DFT (PBE) run on PrCrSe₃ (No. 62) finished: a = 8.077 angstrom, b-axis length = 3.965 angstrom, unit-cell edge length c = 13.91 angstrom